Computed values

Crystal & Case & Functional & Rise of the O (at 60.09 fs) [Å] & Rise of the O (at 76.22 fs) [Å] & Rise of the O (at 94.17 fs) [Å] & Rise of the O (at 115.17 fs) [Å] \\
\hline
clean Al(111) + 4.8 O/nm² & recoil ejection of O from the surface, 0.83 nm² slab at 0 K, O launched at 9.763 eV along the outward normal from 0.01 Å below the top atom, 3 bonds to substrate Al, single run & r2SCAN molecular dynamics & 3.54 & 4.05 & 4.54 & 5.02 \\